Simulation summary

## LaVS4 [I41/a]
AM05 results
remark: doubtful
conduction-band effective mass: 1.73 m_0

## InS [Pnnm], +1.5% uniaxial strain along [001]
PBEsol+D3(BJ) results
remark: doubtful
conduction-band effective mass: 0.45 m_0
measured: unstrained InS (orthorhombic, Pnnm): electron mass = 0.4 m_e

## C18H14O2Se2 [P-1], +3% biaxial strain in the (001) plane, other dimensions held
AK13 results
remark: doubtful
conduction-band effective mass: 2.19 m_0

## Pb2CdS2Se [Imm2], +1.5% shear strain between [001] and [100]
r²SCAN results
remark: doubtful
conduction-band effective mass: 0.19 m_0